Calculated properties

The (010) surface of Cu2GeSe2S [Imm2, No. 44] was studied in RPBE, where its O adsorption energy (RPBE) equals 2.13 eV, its E_ads of OOH (RPBE) equals 4.40 eV and its RPBE adsorption energy of O relative to that of OOH equals -2.27 eV.
Nb4Al [Fmmm, No. 69] was studied in RPBE, where its O adsorption energy (RPBE) equals -1.87 eV.
Rh3In6Te [Fmm2, No. 42] was studied in RPBE (remark: +0.64 eV and +0.45 eV on other faces), where its O adsorption energy (RPBE) equals 0.91 eV.
The (100) surface of Ti7WN8 [Fm-3m] was studied in RPBE, where its O adsorption energy (RPBE) equals -1.00 eV.
The (011) surface of Nd3Mn4Sn4 [Immm, No. 71] was studied in RPBE, where its O adsorption energy (RPBE) equals -0.86 eV, its N adsorption energy (RPBE) equals 0.23 eV and its ΔE_N* − ΔE_O* (RPBE) equals 1.09 eV.
Within RPBE, the (001) surface of Ni29Al5P5 [P4mm, No. 99] is found to have an O adsorption energy (RPBE) of 0.30 eV, a N adsorption energy (RPBE) of -0.20 eV and a ΔE_N* − ΔE_O* (RPBE) of -0.50 eV.
The (111) surface of MgCu4Sn [F-43m, No. 216] was studied in RPBE, where its O adsorption energy (RPBE) equals 0.40 eV, its E_ads of CO (RPBE) equals -0.88 eV and its RPBE adsorption energy of O relative to that of CO equals 1.27 eV.
Within RPBE, the (010) surface of KIr2O4 [Pmmn, No. 59] (slab: large) is found to have an O adsorption energy (RPBE) of 3.01 eV.